a single interstitial Sn atom in a-Cu50Ta50 (relaxed from the largest voids, mean over sites) was studied in RPBE on r2SCAN geometries (remark: the same calculation in r2SCAN missed its lab check; a learned potential made the glass; other atoms move most in some hops; single hops understate the barrier to diffusion), where its barrier of the easiest single hop equals 1.07 eV. a single interstitial Al atom in a-TiB2 (relaxed from the largest voids, mean over sites) was studied in DFT-r2SCAN (remark: this method missed its lab check; a learned potential made the glass; the glass settled further at some sites; other atoms move most in some hops; single hops understate the barrier to diffusion), where its barrier of the easiest single hop equals 2.21 eV and its solution energy at the easiest hop's saddle (against bulk Al) equals 2.13 eV. Within RPBE on r2SCAN geometries, an extra Si atom in amorphous WSi2 (relaxed from the largest voids, mean over sites) (remark: the same calculation in r2SCAN missed its lab check; a learned potential made the glass; single hops understate the barrier to diffusion) is found to have a barrier of the easiest single hop of 0.70 eV and a solution energy at the easiest hop's saddle (against bulk Si) of 1.10 eV. Within RPBE on r2SCAN geometries, an extra B atom in amorphous Ta50Si20N30 (relaxed from the largest voids, mean over sites) (remark: the same calculation in r2SCAN missed its lab check; a learned potential made the glass; the glass settled further at some sites; some hops don't start from their lowest state; single hops understate the barrier to diffusion) is found to have a barrier of the easiest single hop of 0.86 eV and a solution energy at the easiest hop's saddle (against bulk B) of 1.27 eV. a single interstitial Ag atom in a-Ta50C25N25 (relaxed from the largest voids, mean over sites) was studied in PBEsol on r2SCAN geometries (remark: the same calculation in r2SCAN missed its lab check; a learned potential made the glass; the glass settled further at some sites; single hops understate the barrier to diffusion), where its barrier of the easiest single hop equals 1.85 eV and its solution energy at the easiest hop's saddle (against bulk Ag) equals 3.49 eV. a single interstitial Cu atom in a-TaN (relaxed from the largest voids, mean over sites) was studied in RPBE on r2SCAN geometries (remark: the same calculation in r2SCAN missed its lab check; a learned potential made the glass; single hops understate the barrier to diffusion), where its barrier of the easiest single hop equals 1.50 eV and its solution energy at the easiest hop's saddle (against bulk Cu) equals 2.66 eV. Within RPBE on r2SCAN geometries, a single interstitial Al atom in a-Ru72B28 (relaxed from the largest voids, mean over sites) (remark: the same calculation in r2SCAN missed its lab check; a learned potential made the glass; other atoms move most in some hops; single hops understate the barrier to diffusion) is found to have a barrier of the easiest single hop of 1.88 eV. Within PBEsol on r2SCAN geometries, an extra Ag atom in amorphous Ti47N33O20 (relaxed from the largest voids, mean over sites) (remark: the same calculation in r2SCAN missed its lab check; a learned potential made the glass; other atoms move most in some hops; some hops don't start from their lowest state; single hops understate the barrier to diffusion) is found to have a barrier of the easiest single hop of 1.29 eV and a solution energy at the easiest hop's saddle (against bulk Ag) of 3.53 eV. Within DFT-r2SCAN, a single interstitial Mo atom in a-Ni50Zr50 (relaxed from the largest voids, mean over sites) (remark: this method missed its lab check; a learned potential made the glass; single hops understate the barrier to diffusion) is found to have a barrier of the easiest single hop of 0.93 eV. an extra Pd atom in amorphous Ta2N (relaxed from the largest voids, mean over sites) was studied in DFT-r2SCAN (remark: this method missed its lab check; a learned potential made the glass; other atoms move most in some hops; the glass settled further at some sites; single hops understate the barrier to diffusion), where its barrier of the easiest single hop equals 1.67 eV and its solution energy at the easiest hop's saddle (against bulk Pd) equals 1.25 eV. a single interstitial Al atom in a-Ta4N (relaxed from the largest voids, mean over sites) was studied in DFT-r2SCAN (remark: this method missed its lab check; a learned potential made the glass; single hops understate the barrier to diffusion), where its barrier of the easiest single hop equals 2.12 eV and its solution energy at the easiest hop's saddle (against bulk Al) equals 1.71 eV. Within DFT-r2SCAN, a single interstitial Hg atom in a-Pd78Cu6Si16 (relaxed from the largest voids, mean over sites) (remark: this method missed its lab check; a learned potential made the glass; single hops understate the barrier to diffusion) is found to have a barrier of the easiest single hop of 0.70 eV. Within DFT-r2SCAN, a single interstitial Ti atom in a-Ta36Si14N50 (relaxed from the largest voids, mean over sites) (remark: this method missed its lab check; a learned potential made the glass; the glass settled further at some sites; single hops understate the barrier to diffusion) is found to have a barrier of the easiest single hop of 1.72 eV and a solution energy at the easiest hop's saddle (against bulk Ti) of 0.15 eV. a single interstitial Rh atom in a-Ir45Ta55 (relaxed from the largest voids, mean over sites) was studied in RPBE on r2SCAN geometries (remark: the same calculation in r2SCAN missed its lab check; a learned potential made the glass; single hops understate the barrier to diffusion), where its barrier of the easiest single hop equals 1.37 eV. Within RPBE on r2SCAN geometries, a single interstitial Na atom in a-W4N (relaxed from the largest voids, mean over sites) (remark: the same calculation in r2SCAN missed its lab check; a learned potential made the glass; the glass settled further at some sites; single hops understate the barrier to diffusion) is found to have a barrier of the easiest single hop of 2.21 eV and a solution energy at the easiest hop's saddle (against bulk Na) of 5.05 eV. Within DFT-r2SCAN, a single interstitial Ir atom in a-Ru72B28 (relaxed from the largest voids, mean over sites) (remark: this method missed its lab check; a learned potential made the glass; single hops understate the barrier to diffusion) is found to have a barrier of the easiest single hop of 1.91 eV.